First-principles data

rhombohedral InGa$_{2}$B$_{2}$As$_{5}$ (R3m) | PET-MAD-S 1.6 (machine-learned potential) | bulk elastic modulus: 77 GPa